First-principles data

Within DFT-r2SCAN, Ba3Pd4In2 in C2/m is found to have an imaginary part of the interband dielectric function at 3 eV of 7.5 and an imaginary part of the interband dielectric function at 5 eV of 4.2.
Nb8Al in Fmmm was studied in DFT-r2SCAN, where its imaginary part of the interband dielectric function at 3 eV equals 15 and its imaginary part of the interband dielectric function at 5 eV equals 14.
Within DFT-r2SCAN, LaYMg in I4mm is found to have an imaginary part of the interband dielectric function at 3 eV of 8.8 and an imaginary part of the interband dielectric function at 5 eV of 3.4.
Within DFT-r2SCAN, YAl2Si2 in P-3m1 is found to have an imaginary part of the interband dielectric function at 3 eV of 18 and an imaginary part of the interband dielectric function at 5 eV of 12.
Within DFT-r2SCAN, La2Cu4Al5 in Fmmm is found to have an imaginary part of the interband dielectric function at 3 eV of 14 and an imaginary part of the interband dielectric function at 5 eV of 8.3.
Within DFT-r2SCAN, LaRu2Ga2 in I4/mmm is found to have an imaginary part of the interband dielectric function at 3 eV of 13 and an imaginary part of the interband dielectric function at 5 eV of 7.2.
Nb3InSn in P21/m was studied in DFT-r2SCAN, where its imaginary part of the interband dielectric function at 3 eV equals 20 and its imaginary part of the interband dielectric function at 5 eV equals 12.
MgZr2Al in P4/mmm was studied in DFT-r2SCAN, where its imaginary part of the interband dielectric function at 0.5 eV equals 64, its imaginary part of the interband dielectric function at 0.75 eV equals 47, its imaginary part of the interband dielectric function at 1 eV equals 27, its imaginary part of the interband dielectric function at 1.25 eV equals 21, its imaginary part of the interband dielectric function at 1.5 eV equals 20 and its imaginary part of the interband dielectric function at 2 eV equals 17.